Computed values

| crystal | space group | system | functional | E_vac − EF [eV] |
|---|---|---|---|---|
| ε-Cu3Sn | Cmcm | (130) facet, terminated by Cu (out of Cu3Sn), with a half-occupied layer of Cu2Sn2, a half-occupied layer of Cu, 2 Cu (out of Cu3Sn), CuSn2 (out of Cu2Sn2) and Cu3Sn beneath | r2SCAN | 4.45 |
| La2AlSb4 | P-4m2 | (111) surface, ending in Al over La | r2SCAN+rVV10 | 3.30 |
| W3NiB3 | Cmcm | (130) surface, ending in 2 B over W2B | r2SCAN | 4.97 |
| TaFeB | P-62m | (0001) facet, Fe3B2-terminated, with Ta3B beneath | r2SCAN | 4.14 |
| Tb3Co11B4 | P6/mmm | (10-11) surface, ending in TbCo3B over Co | r2SCAN | 3.63 |
| CeCu2Ge2 | I4/mmm | (103) facet, Cu-terminated, with Ge beneath | r2SCAN | 3.94 |
| Zr4NiP | P4/mcc | (100) surface, ending in half a plane of P over Zr | r2SCAN | 3.90 |
| CaLaTi2O6 | Pmn2_1 | (010) facet, terminated by 2 O, with La beneath | r2SCAN | 2.72 |
| Nb3Ru5B2 | P4/mbm | (210) surface, ending in 2 Ru (out of Ru2B2) over Nb | r2SCAN | 4.39 |
| LaMgPdGe2 | I-4m2 | (103) surface, ending in half a plane of Mg over Ge | r2SCAN | 3.56 |
| C15 LaRu2 | Fd-3m | (111) facet, Ru-terminated, with La beneath | r2SCAN | 2.65 |
| Ti4InGaN2 | P-6m2 | (10-11) facet, In-terminated, with Ti beneath | r2SCAN | 3.85 |
| Ca2PdGe3 | P6/mmm | (11-20) facet, terminated by a half-occupied layer of CaGe2, with CaPdGe beneath | r2SCAN | 3.72 |
| Sc2RuAu | P4/mmm | (100) surface, ending in RuAu over 2 Sc | r2SCAN | 4.28 |
| ThCr2Ge2 | I4/mmm | (101) facet, terminated by a half-occupied layer of Th, with Cr beneath | r2SCAN | 3.21 |
| MnCoAl2 | P4/mmm | (001) surface, ending in 2 Al over MnCo | r2SCAN | 3.39 |
| LaMnCoSi2 | I-4m2 | (103) surface, ending in Co over Si | r2SCAN | 3.74 |
| Sc2NiCuGa4 | Amm2 | (001) facet, Cu-terminated, with 2 Ga beneath | r2SCAN | 4.43 |
| delta-NiIn | Pm-3m | (110) surface, ending in NiIn over NiIn | r2SCAN | 4.55 |
| Hf2CuAu | P4mm | (100) facet, terminated by a half-occupied layer of HfCu, with HfAu beneath | r2SCAN | 3.50 |
| FeGa | R-3m | (02-21) facet, Ga-terminated, with 2 Fe beneath | r2SCAN | 4.40 |
| CaAuGa6 | P4/mmm | (001) facet, Ca-terminated, with Ga beneath | r2SCAN | 2.65 |
| ScHf3N4 | Pm-3m | (210) facet, ScHfN2-terminated, with Hf2N2 beneath | r2SCAN | 2.40 |
| UIrGa5 | P4/mmm | (100) facet, UIrGa2-terminated, with 3 Ga beneath | r2SCAN | 4.07 |
| YScMg2Ag4 | R-3m | (01-18) surface, ending in YScMg2Ag4 over YScMg2Ag4 | r2SCAN | 3.61 |
| Cu3Au-type Sc3In | - | (110) facet, ScIn-terminated, with 2 Sc beneath | r2SCAN | 3.57 |
| HfZrN2 | R-3m | (10-11) surface, ending in half a plane of N over Hf | r2SCAN | 3.57 |
| Sc9Te2 | Cmc21 | (021) surface, ending in 2 Sc over 2 Sc | r2SCAN | 3.23 |
| V12CrSi3 | Pmmm | (001) facet, terminated by a half-occupied layer of V, with V2Si and V beneath | r2SCAN | 3.76 |
| HoFe4Al8 | I4/mmm | (110) surface, ending in 2 Al over 2 Al and HoFe2 | r2SCAN | 4.50 |
| NiIr3O6 | P2/m | (100) surface, ending in O over O and NiIr | r2SCAN | 6.75 |
| Sm2Zn6Ge3 | P-62m | (10-10) surface, ending in half a plane of Zn2Ge over Zn | r2SCAN | 4.46 |